Compound	Case	Theory	Remark	log10(R_Ru(0001)/R_HfO2) for uptake at 150 °C	log10(R_Ru(0001)/R_HfO2) for uptake at 250 °C	log10(R_Ru(0001)/R_HfO2) for uptake at 350 °C
clean ruthenium (0001) versus OH-terminated amorphous HfO2 (6.7 OH/nm²)	initial uptake of bis(2,4-dimethylpentadienyl)ruthenium with no inhibitor, precursor partial pressure 10 Pa	transition-state theory on rev-vdW-DF2//r2SCAN+rVV10 (no better than guessing on published processes)	this method missed its lab check on sticking probabilities; first steps on ideal surfaces, not a film's selectivity; one patch of a glass that a learned potential made; this approach missed its lab check on selectivity; uptake on HfO2 is rough; uptake on Ru(0001) may be too high	9.3	8.6	8.0